With SevenNet-0 (machine-learned potential), we obtain for neutral antisite Mg on the Zn sublattice in rhombohedral ordered Mg<sub>0.5</sub>Zn<sub>0.5</sub>O [R-3m] (52-atom cell, μ<sub>i</sub> = μ<sub>i</sub>(pure element)) a defect formation enthalpy ΔH<sub>f</sub> of -2.84 eV. Calculations on a neutral N vacancy in cubic germanium(IV) nitride [I-43d] (28-atom supercell, Ge-rich conditions) with PBE+D3(BJ) (remark: doubtful: it includes the strain energy of another functional's geometry) yield a defect formation enthalpy ΔH<sub>f</sub> of 2.38 eV. With DFT-PBEsol, we obtain for a neutral Mg vacancy in cubic MgAl<sub>2</sub> [Fd-3m] (48-atom supercell, Mg-rich conditions) a defect formation enthalpy ΔH<sub>f</sub> of 1.36 eV. Calculations on neutral O in an interstitial position in rhombohedral PdAu [R-3m] (biaxial ε<sub>∥</sub> = +1% in (0001) ({111} in cubic indices), 32 atoms/cell, Au-rich chemical potentials) with SevenNet-l3i5 (machine-learned potential) yield a defect formation enthalpy ΔH<sub>f</sub> of 0.48 eV.